DFT results

Q: What does hybrid DFT (HSE06) give for a Si DB (N_3 back-bonds) with added S, Si3N4 on polar GaN, near-interface (interface 2 between GaN (N face, (000-1)) and amorphous Si3N4, 1.0 Å into the Si3N4) (remark: one site in one model; the site was built around H, so may be tight; a lower structure may be missing; the passivant also bonds to other atoms; not checked against measurements)?
A: The binding energy (positive if bound) relative to a free S atom (charge -1 before and after) is 4.64 eV and the binding energy (positive if bound) relative to a free S atom (Fermi level at the CBM of GaN) is 4.62 eV.

Q: What does hybrid DFT (HSE06) give for an O vacancy with added S near the interface of amorphous Al2O3 on amorphous SiO2 (0.6 Å into the amorphous Al2O3 from interface 1) (remark: one site in one model; a lower structure may be missing; includes a wider rearrangement of the stack; its depth differs with its charge; not checked against measurements)?
A: The binding energy (positive if bound) relative to a free S atom (charge +2 before and after) is 1.59 eV and the binding energy (positive if bound) relative to a free S atom (Fermi level at the VBM of amorphous Al2O3) is 1.91 eV.